Q: What does r²SCAN+D3(BJ) give for an atomically thin sheet of VPtSe4 (C2/m, no. 12) (1 ML)?
A: The highest spin magnetic moment among all atomic sites is 1.275 Bohr magnetons.

Task: estimate the r2SCAN meta-GGA result for a (010)-oriented surface of UAg2Tl2Se4 (C2/m, no. 12) (6.3 Å thin film).
Answer: highest spin magnetic moment among all atomic sites 1.428 Bohr magnetons

Q: What does DFT (PBEsol) give for a (100)-oriented surface of orthorhombic GdAlO3 (10.6 Å thin film)?
A: The highest spin magnetic moment among all atomic sites is 6.869 Bohr magnetons.

Q: What does SOGGA give for arsenic incorporated on the sulfur sublattice (AsS) in K2Na2SSe (P4mm, no. 99) (site fraction 1/4) (remark: doubtful: differences from other cells or methods may come from unequal k-meshes, smearings or other settings)?
A: The highest spin magnetic moment among all atomic sites is 0.312 Bohr magnetons.